* monoclinic NiSO4·H2O in C2/c: r2SCANh computed lowest direct bandgap 5.00 eV
* chalcopyrite ZnSnAs2 in I-42d: r2SCAN incompressibility 62 GPa
* BiCuOSe in P4/nmm: MS2 volume 17 Å³ per atom
* antiferroelectric orthorhombic lead hafnate: LAK incompressibility 134 GPa; vs experimental value: bulk modulus = 142 GPa (orthorhombic perovskite)